DFT results

[BEEF-vdW] CaMgPd2Ga2 [P-3m1, #164] (remark: doubtful): D(E) averaged from about 0.4 eV below to about 0.4 eV above E_F = 0.440 states/eV per atom
[PET-OMat-S (machine-learned potential)] Cu2HgSiS3Se(010) [Cm, #8], film 3.9 angstroms in thickness: surface energy = 0.3 J m-2